At the optB88-vdW//r2SCAN+rVV10 level, the reaction MoO2Cl2 → MoO2Cl2* (between the inhibitors) at a full inhibitor layer of ethanol (bound by EtOH → C2H5O* + ½ H2; 6.7 per nm²), less one molecule per cell, on bare W(110) (1.48 nm² cell) (remark: not checked against measurements; other bonds change too; the inhibitors move aside, over an unknown barrier; the reference layer relaxed to a lower form) shows a reaction energy (from the separated reactants to the adsorbed products) of -3.80 eV.